Task: estimate the r2SCAN result for an O(S) center in 2H-molybdenum disulfide (2H polytype, at the measured lattice, charge 0, C3v symmetry, local vibrational mode: the highest of 3).
Answer: harm. freq. 555 cm⁻¹ and harmonic wavenumber after ¹⁶O → ¹⁸O isotopic substitution of the defect's oxygen 529 cm⁻¹

Q: What does rev-vdW-DF2 give for a 5-atom Sb cluster on 4H-SiC(0001), with one H on each top Si atom (unreacted with the surface) (remark: the same calculation in r2SCAN+rVV10 missed its lab check)?
A: The ΔE(upright or heaped − flat-lying) is -0.86 eV.

Q: What does r2SCAN+rVV10//rev-vdW-DF2 give for the reaction Rh(CH2CHCH2)(CO)2* → Rh(CH2CHCH2)(CO)* + CO* on Si-terminated MnP-type RhSi(011) (axes b < a < c) precovered with 7.6 Cl per nm² (1.58 nm² of surface per periodic cell) (remark: the same calculation in rev-vdW-DF2 missed its lab check on clean surfaces' barriers; the layer rearranges into a higher form than its reference, and a lower one may exist; the clean surface's value is doubtful)?
A: The coverage-induced shift of the transition-state energy from its clean-surface value, both relative to the gas phase is 1.28 eV.

Task: estimate the r2SCAN result for a Ga atom (bonded to 6 O; 4.00 Å from the defect) at an O vacancy (charge +2; the missing O was bonded to 3 Ga; nearest metals Ga at 2.4 Å, Ga at 2.7 Å, Ga at 2.9 Å, Ga at 3.3 Å and Ga at 3.5 Å) in a-In–Ga–Zn–O with cation ratio In:Ga:Zn = 1:4:1 (remark: not checked against measurements; a learned potential made the glass; without the cell's charged background, about 0.2 eV higher per unit of positive charge; with the core hole its sign may differ).
Answer: initial-state ΔBE(Ga 1s) vs. the Ga mean in the defect-free film 0.18 eV and defect-induced initial-state shift in the Ga 1s binding energy of the same atom 0.23 eV

Task: estimate the r2SCAN result for diffusion of the pair of substitutional Ti and a vacancy on Al sites along the Σ5 (310)[001] symmetric tilt grain boundary in CsCl-type RhAl (remark: not checked against measurements).
Answer: Em along [001] 1.88 eV, Em along [13̄0] 3.85 eV, lowest-direction migration energy relative to bulk -1.02 eV and migration barrier in the easiest direction minus the bulk's, plus the segregation energy -1.84 eV

Q: What does RPBE at r2SCAN's lattice give for S on C's site next to S on C's site in C (Fd-3m) (charge -1, Cs symmetry)?
A: The interatomic distance d_S–C from the defect S, averaged over 2 adjacent C atoms is 1.657 angstrom.

Q: What does HSE06 give for ZrO₂ with the monoclinic P21/c structure, Eu acceptors on 12.5% of the cation sublattice, O-site vacancies (3.12%) providing charge compensation (stress-free, Zr₂₈Eu₄O₆₂ SQS supercell, one configuration) (remark: not checked against measurements)?
A: The shortest edge length of the pseudo-cubic unit cell is 5.202 angstrom, the intermediate pseudocubic lattice parameter is 5.236 angstrom and the max(apc, bpc, cpc) is 5.356 angstrom.

Task: estimate the PBEsol on HSE06 geometries result for the Ta(Hf)–La(Hf) complex in hafnium oxide (#29) (charge -3, spin 1/2, about C1 symmetry, nucleus: La with 8 O at 2.23 to 2.57 Å, part of the defect, 3.59 Å from the atom with the most spin) (remark: hardly checked against measurements for such a metal; the electron may be partly the host's own; the isotropic part lacks core polarization).
Answer: A_iso(¹³⁹La) 0.70 MHz and ¹³⁹La dipolar hyperfine term A_dip (A∥ = A_iso + 2A_dip) 0.74 MHz

Task: estimate the CCSD(T)//ωB97X-D3(BJ) result for the gas-phase protolysis RuHF4 + H2 → RuH2F3 + HF (remark: the same calculation in ωB97M-V missed its lab check on transition metals' reaction enthalpies; a species has a lower, rearranged form; a species is a high-lying doublet, not what would really form).
Answer: enthalpy change of the reaction at 298 K 76.6 kJ/mol

Task: estimate the LAK on r2SCAN geometries result for an O atom (bonded to 3 Ga; 3.43 Å from the defect) at an O vacancy holding two H (charge +2; as one H on metal and a hydroxyl; the missing O was bonded to 3 Ga; nearest metals Ga at 1.9 Å, Ga at 2.3 Å, Ga at 2.5 Å, Ga at 2.7 Å and Ga at 2.9 Å) in Ga₂O₃ with an amorphous structure (remark: such values missed their lab check; a learned potential made the glass).
Answer: ¹⁷O quadrupole coupling C_Q (eQV_zz/h) 4.92 MHz

Task: estimate the ωB97M-V//ωB97X-D3(BJ) result for the gas-phase protolysis Ti(CH3)2Cp2 + HI → Ti(CH3)Cp2I + CH4 (remark: this method missed its lab check on activation energies).
Answer: enthalpy of the singlet transition state for step 2 of 2 relative to the separated reactants at 298 K -39.7 kJ/mol

Q: What does r2SCAN+rVV10 give for N₁ on bare anatase TiO₂(101)?
A: The adatom–O bond length (shortest) at the most stable site is 1.26 angstrom, the adatom height at the lowest-energy site, relative to the outermost atom of the clean surface is 0.25 angstrom, the Bader charge q in the most favorable site is -0.36 e and the magnitude of the adatom's Hirshfeld magnetic moment (spin only) at the lowest-energy site is 0.47 μ_B.

Q: What does PBEsol (partly with r2SCAN force constants) + T-matrix and Boltzmann transport give for a Mn(In) center in indium gallium zinc oxide (#160) (modeled as ordered, defect of charge +1 with 3 unpaired spins, ignoring phonon scattering by free carriers, mean over all directions) (remark: the same calculation in r2SCAN missed its lab check on dopants that give free carriers; the defect's scattering is probably a little low; leaves out scattering by the defect's spin or reorientation; the change in the bonds probably reaches beyond the atoms calculated; the real, disordered material conducts heat much less well)?
A: The κL at 300 K with 1 × 10¹⁷ defects/cm³ is 22.7 W/(m·K), the lattice component of the thermal conductivity at 300 K with 1 × 10¹⁸ defects per cm³ is 22.7 W/(m·K), the kL (300 K, defect conc. 1e19 cm⁻³) is 22.4 W/(m·K), the lattice heat conductivity for 1 × 10²⁰ defects per cubic centimetre at 300 K is 20.3 W/(m·K) and the phononic thermal conductivity at 300 K with 1 × 10²¹ defects per cubic centimetre is 13.7 W/(m·K).

Task: estimate the r2SCAN+rVV10 result for a gain peak (mostly the wag of NH2 bonded to Mo and N) in the infrared difference spectrum (after less before, reacting groups only, field normal to the surface, 20 cm-1 line width) of the step N2H4 → NHNH2* + H* (N2H4 dissociates at a bond to H) on (2×1)-O on Mo(110), 0.5 ML, threefold hollow adsorption (cell covering 1.1 square nanometres) (remark: such values missed their lab check in r2SCAN+rVV10; the product may have lower forms).
Answer: harm. freq. 1104 cm⁻¹

Task: estimate the LAK on r2SCAN geometries result for Sb-site-doped GaSb (F-43m) with 5.5×10²⁰ C atoms per cm³ (3.12% of that sublattice) (neutral dopants in a periodic supercell, lattice constants fixed at the undoped r2SCAN+rVV10 values, without SOC) (remark: not checked against measurements).
Answer: EV − EF 0.228 eV

Q: What does HSE06 give for P on O's site in wurtzite ZnO (P63mc) (net spin 0 μB at charge +3 and 1 μB at charge +2, in a metastable form at charge +3) (remark: the same atoms are lower as another defect; it has rearranged away from the named sites; one charge is never the lowest (negative U))?
A: The (2+/3+) level relative to the valence band maximum is 2.00 eV and the (2+/3+) level's depth below the conduction band minimum is 0.54 eV.

Q: What does rev-vdW-DF2 give for CHCHCH* → CHCHC* + H* on the Si-terminated Mo₅Si₃(110) surface (remark: not checked against measurements)?
A: The reaction energy relative to isolated adsorbed species, without coadsorbate interactions is 0.19 eV.

Q: What does r2SCAN+rVV10//rev-vdW-DF2 give for SiH3Cl adsorbed on Si-terminated Mo3Si(110) precovered with 8.9 Cl per nm² (1.35 nm² cell) (remark: the same calculation in rev-vdW-DF2 missed its lab check on clean surfaces; it binds differently on the clean surface)?
A: The change in adsorption energy relative to the clean surface (positive = weaker binding) is 1.36 eV.

Task: estimate the r2SCAN+rVV10 result for Mg_5/β-Si₃N₄(0001) (bare surface) (most stable structure located, not reacted with the substrate) (remark: this method missed its lab check; an atom lies within the surface; the intact adatom is only metastable; the surface is metastable, as it has a lower form; the flat form isn't level).
Answer: E_detach (one atom to an isolated adatom) -1.24 eV

Q: What does HISS give for Y on Ca's site in CaF2 (Fm-3m) (net spin 0 μB at charge +1 and 1 μB at charge 0) (remark: one charge is never the lowest (negative U); such values missed their lab check)?
A: The vertical photoionization energy for electron emission from charge state 0 is 2.55 eV and the vertical emission energy for radiative capture of a hole by the defect in charge state 0 is 8.05 eV.

Task: estimate the r2SCAN result for the Hᵢ–Zr(Si) complex in alpha-quartz silica (total spin moment of 1 μB in the 0 charge state and 0 μB in the -1 charge state, with a metastable structure in the -1 charge state) (remark: one charge is never the lowest (negative U); this method missed its lab check).
Answer: (−/0) level relative to the valence band maximum 4.64 eV and (−/0) level's depth below the conduction band minimum 1.97 eV

Task: estimate the r2SCAN+rVV10 result for the reaction W-O + H2S → W-SH + H-O of one molecule with one W-O bond in amorphous WO3 (at one 1.7 Å bond picked for a low transition state, with the attacked W bonded to 4 O, and the leaving O to 1 W, at the transition state) (remark: a learned potential made the glass; other bonds change too; its cells are open ones, with large voids; the attacked bond doesn't fully break).
Answer: imaginary normal-mode frequency with the remainder of the glass matrix immobilized 819 cm⁻¹, distance of the departing oxygen atom from the attacked tungsten atom 1.78 angstrom, separation between the W under attack and the incoming molecule's S 3.53 angstrom, distance d(S–H) between the molecule's S and the H being transferred 1.65 angstrom and interatomic distance between the departing O and the migrating H 1.24 angstrom

Task: estimate the PBEsol on r2SCAN geometries result for the recoil ejection of Cu from the surface of clean Cu(111) surface after addition of 1.5 H/nm² (0 K, 0.66 nm² cell, Cu kicked outward along the normal, 9 Cu-Cu and 1 Cu-H bonds to the surface, 0.96 Å below the topmost atom) (remark: the same calculation in r2SCAN missed its lab check on differences between elements' cohesive energies).
Answer: frozen-geometry removal energy E_rem of neutral Cu 5.09 eV

Q: What does DD-PBE0 on HSE06 geometries give for the Mg(Al)–Ga(Al) complex in theta-alumina (charge +1, spin 1, on the Al site with 4 O at a mean 1.77 Å and the Al site with 6 O at a mean 1.93 Å, about C1 symmetry, nucleus: Al with 4 O at 1.73 to 1.83 Å, 3.56 Å from the atom with the most spin)?
A: The ²⁷Al nuclear quadrupole coupling constant (NQCC) is 10.8 MHz and the integrated spin magnetization in the atom's Voronoi volume is -0.003 electrons.

Task: estimate the r2SCAN+rVV10 result for the reaction B(C2H5)3(g) → B(C2H5)2* + C2H5* (dissociative adsorption; B(C2H5)2 goes to the N rest atom and C2H5 to the Al adatom) at an adatom and the nearest rest atom (bare Al and bare N) on clean AlN(000-1)-2×2 with Al adatoms (1.00 nm² cell).
Answer: B-N bond length of the newly formed bond in the product 1.46 angstrom and C-Al bond length of the newly formed bond in the product 1.96 angstrom

Q: What does RPBE on rescaled rev-vdW-DF2 geometries give for inward hopping of N at the Si termination of IrSi(011) (cell convention b < a < c, the least tightly bound atom in a 5.1 N/nm² overlayer (4 per cell), the others kept adsorbed, most stable site on the surface → most stable site with depth d ≤ 2.15 Å) (remark: not checked against measurements; the layer reconstructs the surface, and other reconstructions may be lower; metastable, as a structure with two adatoms bonded lies lower; a whole plane shifted sideways, so it may depend on the slab's size; the saddle leads to a state with another adatom moved)?
A: The overall classical barrier height (ZPE excluded) is 2.52 eV.

Q: What does TASK on r2SCAN geometries give for selenium-doped cubic BN (space group F-43m), 1.56% N-site substitution, 1.3×10²¹ cm⁻³ (neutral dopants in a periodic supercell, undoped r2SCAN lattice parameters, without SOC) (remark: not checked against measurements)?
A: The rms electron–impurity matrix element times supercell volume at momentum transfer 1.74 Å⁻¹, 0.00 eV from the band edge is 58 eV Å³.

Task: estimate the HSE06 result for an O vacancy in amorphous Ga-Sn-Zn oxide (Ga:Sn:Zn = 1:2:4) (remark: a learned potential made the glass; not checked against measurements; the RPA puts such levels lower in energy; some of its traps are shallow in r2SCAN, and may ionise in a larger cell).
Answer: transition energy E(+2/0), standard deviation over sites 0.55 eV, standard deviation of the (+2/0) charge transition level over sites, after any downhill hop in each charge state 0.43 eV and standard deviation over sites of the +2/0 transition level, both charges at one site 0.30 eV

Q: What does PBEsol + Landauer transport give for Cu substituting for Al at the Σ11 (113)[1-10] symmetric tilt grain boundary in L12 Al3Sc (0.9 solute atoms per nm²) (remark: the same calculation in r2SCAN missed its lab check on pure metals' clean boundaries; the solute hardly binds there; the solute's site lies off the boundary plane; may not be converged)?
A: The added area-specific resistance vs. the undoped boundary is 0.040 fΩ m², the RA is 1.76 fΩ m², the mean electron reflectance is 50.3 % and the G/A (Landauer) is 0.2859 ×10¹⁵ S/m².

Task: estimate the r2SCAN-D4/SMD//B3LYP-D4 result for the oxidation of the Ge-Si bond in the SiGe cluster model Ge(OH)₃-SiH₃ by aqueous peracetic acid (reactants plus 3 explicit H2O, etchant conc. 1 M, multistep oxidative route) (remark: this method missed its lab check; the change with temperature is unreliable; ωB97M-V's barriers for Ge and SiGe are far above those from measured etch rates).
Answer: log10 of the Eyring rate constant per bond (s⁻¹) at 80 °C and 1 M etchant 3.9

Task: estimate the r2SCAN+rVV10 result for H2Se adsorbed on bare monoclinic ZrO2(-111) (coverage 0.75 per nm², intact) (remark: at best metastable, as a reacted form is lower in r2SCAN+rVV10).
Answer: surface distortion energy 0.18 eV, energy cost of distorting the adsorbate from its free geometry to its adsorbed geometry 0.01 eV, E_int between the deformed adsorbate and surface -0.86 eV, non-local van der Waals contribution to the adsorption energy -0.23 eV, ΔZPE_ads 0.06 eV and harmonic wavenumber of the highest-frequency adsorbate mode 2412 cm⁻¹

Q: What does r2SCAN give for ZnTe (F-43m) with In on 1.56% of the Zn sites (2.8×10²⁰ cm⁻³) (periodic array of neutral dopants, at the undoped r2SCAN+rVV10 lattice, no spin-orbit coupling) (remark: not checked against measurements; its carriers are neither clearly free nor bound; the conduction band edge is ill-defined)?
A: The change in energy on doping of the lowest minority-spin level arising from the splitting of the conduction band edge is -0.087 eV, the spectral weight, lowest split CBM level (minority spin) is 63 %, the dopant-induced shift ΔE of the second-lowest sublevel of the minority-spin conduction-band edge is 0.092 eV and the minority-spin spectral weight of the second-lowest CBM sublevel is 36 %.